DFT results

## MoO2Br2* + SiH3* → MoO2Br* + SiH3Br* on tetragonal MoSi2(112) (Si termination)
RPBE//rev-vdW-DF2 results
remark: this method puts whole depositions too far uphill; the surface itself rearranges
ΔE_r (each adsorbed species calculated separately): -0.10 eV

## bare (110) face of molybdenum, reaction MoCl5 → MoCl5* (between the inhibitors) at a full inhibitor layer of butylamine (bound by BuNH2 → C4H10N* + ½ H2; 5.9 per nm²), less one molecule per cell,, A = 1.54 nm² per cell
r2SCAN+rVV10 results
remark: not checked against measurements
adsorbed-product state energy with respect to the isolated reactants: -5.34 eV

## the reaction Al(CH3CH(CH2)CH3)2* + TiF4* → Al(CH3CH(CH2)CH3)2F* + TiF3* on Al-terminated γ-TiAl(110)
optB88-vdW//rev-vdW-DF2 results
remark: this method puts whole depositions too far uphill
ΔE_r (each adsorbed species calculated separately): 0.42 eV

## α-cristobalite SiO2(101) terminated by 4.9 non-geminal single silanol groups per nm², reaction O-SiH2(NEt2)* + H → O-SiH2* + HNEt2 (ligand's removal by a hydrogen atom; following O-H* + SiH2(NEt2)2 → O-SiH2(NEt2)* + HNEt2; the grafted Si is bonded to one O of the surface), A = 1.63 nm² per surface cell
RPBE//r2SCAN+rVV10 results
remark: not checked against measurements
reaction energy from separated reactants to separated products: -0.58 eV

## a-HfO2 with an OH site density of 6.7 sites/nm², reaction O-H* + HfCpCl3 → O-Hf(C5H5)Cl2* + HCl (HfCpCl3 = trichloro(cyclopentadienyl)hafnium) at a full inhibitor layer of bis(dimethylamino)dimethylsilane (bound by SiMe2(NMe2)2 + H* → SiC4H12N* + C2H7N; 1.7 per nm²), less one molecule per cell,, A = 1.19 nm² per cell
r2SCAN+rVV10 results
remark: not checked against measurements; one patch of a glass that a learned potential made; the separated products may be too high
reaction energy from the separated reactants to the separated products: -0.65 eV

## reaction SiH2OC(CH3)(CHC(CH3)(O))* → acac* + SiH2* on Ni/Si-terminated NiSi(010) (axes b < a < c), acac: acetylacetonate
r2SCAN+rVV10//rev-vdW-DF2 results
remark: not checked against measurements
ΔE_r (each adsorbed species calculated separately): -0.63 eV

## amorphous Si3N4 with 4.3 NH2 and 4.3 NH per nm², reaction N-H* + BCl3 → N-BCl2* + HCl, 1.16 nm² cell
optB88-vdW//r2SCAN+rVV10 results
remark: not checked against measurements; its edge-sharing tetrahedra may be unusually reactive; one patch of a glass that a learned potential made; the slab has a lower form
reaction energy from the separated reactants to the separated products: -0.63 eV

## cleavage of SiH2CH2CHCH2* into CH2CHCH2* and SiH2* on PtSi(011) terminated by Si (axis convention b < a < c)
r2SCAN+rVV10//rev-vdW-DF2 results
remark: not checked against measurements
ΔE_r (each adsorbed species calculated separately): 0.05 eV

## wurtzite CoO(0001) with 5.7 bridging OH per nm² (a model of native cobalt oxide), reaction HfCl4 → HfCl3* + Cl* at a full inhibitor layer of aniline (bound by aniline + OH* → C6H6N* + H2O; 3.6 per nm²), A = 1.40 nm² per cell
rev-vdW-DF2//r2SCAN+rVV10 results
remark: not checked against measurements; other bonds change too; this method nearly closes the oxide's gap
adsorbed-product state energy with respect to the isolated reactants: -2.69 eV

## fluorinated α-Al2O3(0001), with 15.3 bridging F per nm², etch step *AlF3 + HCl(g) → *AlF3-Cl + H (on 1 O) (HCl splitting its H-Cl bond), 1.37 nm² cell
HSE06-D3(BJ)//r2SCAN+rVV10 results
remark: not checked against measurements; a surface atom is also pulled from its site; the reacting atom has left the lattice
reaction energy relative to the separated reactants: 0.58 eV

## a-TiO2 with an OH site density of 4.1 sites/nm², reaction Ru(tmm)(CO)3 → Ru(tmm)(CO)2* + CO (Ru(tmm)(CO)3 = tricarbonyl(trimethylenemethane)ruthenium) at a full inhibitor layer of pyridine (bound by pyridine + H* → C5H6N*; 1.4 per nm²), less one molecule per cell,, A = 1.46 nm² per cell
HSE06-D3(BJ)//r2SCAN+rVV10 results
remark: not checked against measurements; one patch of a glass that a learned potential made
adsorbed-product state energy with respect to the isolated reactants: 0.23 eV
reaction energy from the separated reactants to the separated products: 0.57 eV

## dissociation of adsorbed C2H5 into adsorbed C2H4 and H on the Co/Si-terminated CoSi2(110) surface
r2SCAN+rVV10//rev-vdW-DF2 results
remark: not checked against measurements
ΔE_r (each adsorbed species calculated separately): -0.25 eV

## dissociation step *Al(CH3)I2 → *AlI2 + *CH3 on the Al-terminated (001) facet of theta-phase CuAl2
r2SCAN+rVV10//rev-vdW-DF2 results
remark: this method puts whole depositions too far uphill
ΔE_r (each adsorbed species calculated separately): 0.12 eV

## the reaction Si(CH3)3(OC(CH3)(CHC(CH3)(O)))* → acac* + Si(CH3)3* on Ir(111), acac: acetylacetonate
r2SCAN+rVV10//rev-vdW-DF2 results
remark: not checked against measurements
ΔE_r (each adsorbed species calculated separately): -0.04 eV

## disordered RuO2 layer on Ru(0001), with 3.8 OH per nm² (a model of ruthenium's native oxide), reaction O-H* + HfCl4 → O-HfCl3* + HCl at a full inhibitor layer of acetylacetone (enol) (bound by Hacac + OH* → C5H7O2* + H2O; 2.5 per nm²), 1.57 nm² cell
rev-vdW-DF2//r2SCAN+rVV10 results
remark: not checked against measurements; its electronic state is in doubt; one patch of a glass that a learned potential made
reaction energy from the separated reactants to the separated products: -1.16 eV

## LaF3 (0001), ligand transfer F* + SiCl4 → Cl* + SiFCl3, which hands Cl to a top La atom (originally bonded to 9 F; already with 1 Cl in place of as many F), surface area of 1.33 nm² per cell
rev-vdW-DF2//r2SCAN+rVV10 results
remark: not checked against measurements; other bonds change too
reaction energy from the separated reactants to the separated products: -0.50 eV
E(adsorbed products) − E(separated reactants): -1.00 eV
product desorption energy: 0.50 eV

## CF2C(O)CHC(CF3)O* → CF2C(O)CHC(CF2)O* + F* on Cu(111)
r2SCAN+rVV10//rev-vdW-DF2 results
remark: not checked against measurements
ΔE_r (each adsorbed species calculated separately): -0.02 eV

## clean Si(001)-(2×1) apart from the reaction site, reaction Br* + H* → HBr(g) (recombinative desorption) at the two atoms of one dimer (Si-Br and Ge-H), A = 2.36 nm² per surface cell
r2SCAN+rVV10 results
remark: not checked against measurements
reaction energy ΔE_r to the isolated products: 2.55 eV

## hydrogenated amorphous silicon nitride (SiN:H) with 20% H (modelled as Si44N62H26), reaction Si-H + CH3OH → Si-OCH3 + H2 of one molecule with one Si-H bond, at one 1.47 Å bond picked as typical, with the attacked Si bonded to H at 1.47, N at 1.69, N at 1.70 and N at 1.71 Å, and the leaving H to 1 Si
r2SCAN on r2SCAN+rVV10 geometries results
remark: the same calculation in r2SCAN+rVV10 missed its lab check on reaction energies; the glass is a bond-switching model
net reaction energy (zero at infinitely separated molecule and glass, byproduct evolved as free gas, exothermic negative): -0.17 eV

## clean C54-TiSi2(001) surface, reaction HfCpCl3 → HfCl3* + C5H5* (HfCpCl3 = trichloro(cyclopentadienyl)hafnium), A = 1.57 nm² per cell
optB88-vdW//r2SCAN+rVV10 results
remark: not checked against measurements; other bonds change too; the slab has a lower form
adsorbed-product state energy with respect to the isolated reactants: -2.94 eV

## the reaction cyclo[CH(O)CHCHCHCH]* → cyclo[CCHCH(O)CHCH]* + H* on W(110)
r2SCAN+rVV10//rev-vdW-DF2 results
remark: not checked against measurements
ΔE_r (each adsorbed species calculated separately): -0.27 eV

## reaction Ru(Me-amd)2(CO)2* + H* → Ru(Me-amd)(CO)2* + HMe-amd* on Al-terminated RuAl(100), HMe-amd: N,N'-dimethylacetamidine, Me-amd: N,N'-dimethylacetamidinate
RPBE//rev-vdW-DF2 results
remark: this method puts whole depositions too far uphill
ΔE_r (each adsorbed species calculated separately): -2.48 eV

## the reaction ScBr3* → ScBr2* + Br* on Al/Sc-terminated Al3Sc(111)
RPBE//rev-vdW-DF2 results
remark: this method puts whole depositions too far uphill
ΔE_r (each adsorbed species calculated separately): 0.65 eV

## reaction Al(C2H5)2(dmap)* → Al(C2H5)(dmap)* + C2H5* on Al/Ni-terminated NiAl(110), dmap: 1-dimethylamino-2-propoxide
optB88-vdW//rev-vdW-DF2 results
remark: this method puts whole depositions too far uphill
ΔE_r (each adsorbed species calculated separately): 0.01 eV

## HN(CH3)2* → N(CH3)2* + H* on the Al-terminated Al3Ti(110) surface
rev-vdW-DF2 results
remark: not checked against measurements
ΔE_r (each adsorbed species calculated separately): -0.15 eV

## amorphous Si2N2O with 1.7 NH2, 3.4 OH and 3.4 NH per nm², reaction N-H* + PH2(tBu) → N-PH2* + isobutane (PH2(tBu) = (tert-butyl)phosphine), 1.18 nm² cell
ωB97M-V//r2SCAN+rVV10 results
remark: not checked against measurements; its edge-sharing tetrahedra may be unusually reactive; one patch of a glass that a learned potential made; the slab has a lower form
adsorbed-product state energy with respect to the isolated reactants: -0.47 eV
reaction energy from the separated reactants to the separated products: -0.19 eV
E(separated products) − E(separated reactants), with the surface annealed: -0.30 eV
desorption energy of the gaseous by-product: 0.28 eV

## bare Co(0001), reaction Ru(tmm)(CO)3 → Ru(tmm)(CO)2* + CO* (Ru(tmm)(CO)3 = tricarbonyl(trimethylenemethane)ruthenium) at a full inhibitor layer of acetylacetone (enol) (bound by Hacac → C5H7O2* + ½ H2; 2.7 per nm²), less one molecule per cell,, 1.47 nm² cell
r2SCAN+rVV10 results
remark: not checked against measurements
adsorbed-product state energy with respect to the isolated reactants: -1.87 eV

## amorphous MoO3 with 4.1 OH per nm² (a model of molybdenum's native oxide), reaction O-H* + MoCp2H2 → O-MoH2(C5H5)* + CpH (MoCp2H2 = bis(cyclopentadienyl)dihydridomolybdenum), 1.46 nm² cell
r2SCAN+rVV10 results
remark: not checked against measurements; one patch of a glass that a learned potential made
reaction energy from the separated reactants to the separated products: -0.51 eV
E(separated products) − E(separated reactants), with the surface annealed: -0.62 eV

## reaction Rh(CH3CH(CH2)CH3)F* → Rh(CH3CH(CH2)CH3)* + F* on Al/Rh-terminated RhAl(110)
RPBE//rev-vdW-DF2 results
remark: this method puts whole depositions too far uphill
ΔE_r (each adsorbed species calculated separately): -0.59 eV

## the reaction Mo(NH)F* → MoF* + NH* on Mo/N-terminated β-Mo2N(001)
r2SCAN+rVV10//rev-vdW-DF2 results
remark: this method puts whole depositions too far uphill
ΔE_r (each adsorbed species calculated separately): 0.64 eV

## the reaction Zn(C2H5)(dmap)* → Zn(dmap)* + C2H5* on Ni(111), dmap: 1-dimethylamino-2-propoxide
RPBE//rev-vdW-DF2 results
remark: this method puts whole depositions too far uphill
ΔE_r (each adsorbed species calculated separately): 0.01 eV

## the reaction AlH3Cl* + CoCl* → AlH2Cl* + CoHCl* on Al/Co-terminated CoAl(110)
RPBE//rev-vdW-DF2 results
remark: this method puts whole depositions too far uphill; the program warned about an electronic state
ΔE_r (each adsorbed species calculated separately): -0.59 eV